DFT results

## Ag2InScO4 (space group P-3m1), +1% biaxial strain in the (0001) plane
DFT (PBEsol) results
lattice constant a: 3.263 Å
lattice constant c: 12.37 Å
density: 6.401 g/cm³
mean distance to the nearest neighbour: 2.079 Å
shortest distance from Ag to its first shell of neighbours: 2.051 Å
longest distance from Ag to its first shell of neighbours: 2.067 Å

## AsO8PSb2, sheet
HSE06@PBE results
remark: doubtful
ionization potential: 7.4 eV

## ordered MgS0.5Se0.5 (space group P-4m2, no. 115)
hybrid DFT (HSE06) results
calculated smallest direct gap: 3.851 eV

## HfZrTiN3 (hafnium zirconium titanium nitride) (space group P3m1, no. 156), +1.5% (0001) biaxial strain, out-of-plane dimension fixed
DFT (PBE) results
calculated band gap: 0.0 eV